Computed values

unsupported (110) nanosheet comprising 6 cationic layers of t-HfO2 (P42/nmc), Miller indices referred to a 3.6 × 3.6 × 5.2 Å cell, 2 H2O adsorbed per 26 Å² surface cell on each side by HSE06 on r2SCAN+rVV10 geometries (remark: the same calculation in r2SCAN+rVV10 missed its lab check; it may have no barrier to the lower form; only metastable) => surface energy per unit area (mean of both faces, relative to the crystal and free H2O at 0 K) -0.14 J/m^2
freestanding (-101)-oriented monoclinic ZrO2 (P21/c) thin film with a thickness of 8 cation layers, surface loading of 3 HCl for every 35 Å² of each face by LDA on r2SCAN+rVV10 geometries (remark: not checked against measurements) => surface energy per unit area (mean of both faces, relative to the crystal and free HCl at 0 K) -0.65 J/m^2, energy measured from the monoclinic (P21/c) bulk and a reservoir of free HCl at 0 K -179.6 meV per cation, ΔE_ads per HCl vs. the bare slab (exothermic if negative) -1.596 eV
unsupported (101) nanosheet comprising 5 cationic layers of t-Hf0.5Zr0.5O2 (P42/nmc), indexed with a = 3.6 Å, b = 3.6 Å, c = 5.2 Å, alternating Hf/Zr layers, coverage of 1 H2O per 45 Å² surface cell on each side by r2SCAN on r2SCAN+rVV10 geometries (remark: the same calculation in r2SCAN+rVV10 missed its lab check) => surface energy per unit area (mean of both faces, relative to the crystal and free H2O at 0 K) 0.67 J/m^2, ΔE_ads per H2O vs. the bare slab (exothermic if negative) -1.708 eV